DFT results

baddeleyite-type hafnia, nearest-neighbor S_O–O_i pair, charge -2, on the O site with 3 Hf at 2.04 to 2.14 Å, atom: Hf with 6 O at 2.11 to 2.19 Å and 1 S at 2.42 Å, 2.3 Å from the defect by r2SCAN => Hf Bader charge q (ground state) 2.54 e, shift in the QTAIM atomic charge of Hf from its value in the defect-free crystal -0.11 e
amorphous InGaZnO4 with a low mass density of 4.75 g cm⁻³, Zn atom (bonded to 3 O; 3.23 Å from the defect) at an O vacancy (charge +2; the missing O was bonded to 1 In, 1 Ga and 1 Zn; nearest metals Zn at 2.0 Å, In at 2.3 Å, Ga at 2.9 Å, Zn at 3.2 Å and Ga at 3.3 Å) by r2SCAN (remark: not checked against measurements; a learned potential made the glass; without the cell's charged background, about 0.2 eV higher per unit of positive charge; with the core hole its sign may differ) => ΔEB(Zn 1s, initial state) with respect to the pristine-film Zn average 0.88 eV, change in the atom's initial-state Zn 1s binding energy on introducing the defect 0.04 eV
gas-phase reaction ScCl2(OEt) → ScCl2 + OEt by CCSD(T)//PBE0-D3(BJ) (remark: not checked against measurements) => bond dissociation enthalpy, ΔH_298 506.2 kJ/mol
gaseous Ir(CO)3⁻, singlet, anion of: tricarbonyliridium by ωB97X-D3(BJ) => Hirshfeld atomic charge of Ir -0.25 e, Hirshfeld charge q(CO) of each carbonyl ligand -0.25 e
an isolated pair of neutral Mg and Ar atoms, lowest electronic state found, spin-unrestricted by scalar-relativistic r2SCAN => net number of unpaired spins at a separation of 1.8 Å 0.00, net number of unpaired spins at a separation of 2 Å 0.00, net number of unpaired spins at a separation of 2.2 Å 0.00, net number of unpaired spins at a separation of 2.4 Å 0.00, net number of unpaired spins at a separation of 2.6 Å 0.00, net number of unpaired spins at a separation of 2.8 Å 0.00
NH3 on GaAs(110) with OH on all top Ga sites and H on all top As sites, one per site, 0.74 intact molecules per nm² by ωB97M-V//r2SCAN+rVV10 (remark: not checked against measurements; the surface is metastable, as it has a lower form; at best metastable, as a reacted form is lower in r2SCAN+rVV10; a bond of the surface opens) => adsorption energy, negative when adsorption is favourable -0.68 eV
single Ru adatom at a B step (with a triangular microfacet) of Ru(0001), with Si in every third edge site by PBEsol (remark: functionals disagree on its spin; the added element's arrangement is assumed) => nearest-neighbor Ru distance at the step foot 2.47 Å, Bader net atomic charge at the bottom of the step -0.06 e, magnitude of the Hirshfeld spin moment at the step's foot 0.00 Bohr magnetons
reaction of P(O)(OH)2(OB(OH)2) with HF in water to yield H3PO4 and BF(OH)2, undissociated solutes at 1 mol L⁻¹ in pure water, no explicit solvent molecules by DLPNO-CCSD(T)/CBS//B3LYP-D4 plus ωB97M-V/SMD solvation (remark: ωB97M-V favors borates' fluorination far too much, to judge by measurements; the continuum hydrates HF too weakly) => G(products) − G(reactants) at 25 °C -30.0 kJ/mol